Calculations on AgBiSeS (P3m1, No. 156) with DFT-HSE06 yield a calculated density of 6.783 g/cm^3, a ⟨d_NN⟩ of 2.674 Å, a length of lattice vector a of 4.150 Å, a c lattice constant of 21.07 Å and an average distance from the Bi site to its 6 nearest neighbors of 2.893 Å. With DFT-PBEsol, we obtain for Rb2ZrClI4Br (I4mm) an orientationally averaged electronic relative permittivity ε_r,∞ of 4.231 and a directionally averaged long-wavelength refractive index of 2.057. With HSE06+BSE, we obtain for Tl2HfCl2Br4 (C2/m) a binding energy of the first direct exciton of 0.957 eV, an excitation energy of the lowest-lying bright excitonic state of 3.401 eV and a BSE refractive index at 589 nm of 2.269. With DFT-PBEsol, we obtain for ordered W₀.₅Mo₀.₅Pt (P4/mmm, No. 123) (remark: without LO-TO splitting) a highest optical phonon frequency at Γ of 195 cm-1. With r2SCAN+SOC, we obtain for Au4In7Sn (P-43m) a mean atomic volume of 23.5 Å^3/atom. Calculations on CuRuNb₂ (Cmmm, No. 65) with GAM yield a calculated bandgap energy of 0.00 eV. With DFT-PBEsol, we obtain for PtLi₂O₃ (C2/m, No. 12) ([100] axis strained uniaxially by +0.75%) (remark: without LO-TO splitting) a highest optical phonon frequency at Γ of 594 cm-1. Calculations on ordered Mg₀.₂Cd₀.₈Te (I-4, No. 82) with DFT-r2SCAN yield an average electron effective mass of 0.12 m_0. With DFT-PBEsol, we obtain for SnZn₂Ba (R-3m, No. 166) a bulk resistivity × MFP, basal plane of 13.15 10⁻¹⁶ Ω m², a ρλ product along [001] of 16.37 10⁻¹⁶ Ω m², a ν_H of 0.321, a polycrystalline longitudinal sound velocity of 3.105 km s⁻¹, a transverse elastic wave velocity in the polycrystal of 1.594 km s⁻¹ and a θ_D from elastic constants of 179.4 K. Calculations on PbHgS₂ (P-4m2, No. 115) (pressure: 0.5 GPa) with DFT-HSE06 (remark: without LO-TO splitting) yield a highest optical phonon frequency at Γ of 259 cm-1. Calculations on Ga₂CdZn₃P₂N₈ (P1, No. 1) with DFT-r2SCAN yield a hole effective mass m_h* harmonically averaged over directions of 1.095 m_0. Calculations on ZnNiBaCl₆ (P312, No. 149) with DFT-PBEsol yield a heat of formation of -1.44 eV/atom. With DFT-HSE06, we obtain for TiZnF₆ (R-3, No. 148) a calculated minimum vertical band gap of 6.846 eV. With B3LYP+SOC, we obtain for MoAl₂Ba₃O₉ (P-3m1, No. 164) (pressure: 6 GPa) a calculated bandgap energy of 3.41 eV. With BEEF-vdW, we obtain for Au₂ZnF₈ (C2/m, No. 12) (remark: doubtful) an average electron effective mass of 1.25 m_0. With TASK, we obtain for Ge₅Si₂C (P3m1, No. 156) ([11-20] axis strained uniaxially by -1.5%) a DOS within ~0.2 eV of E_F of 0.053 states/eV per atom.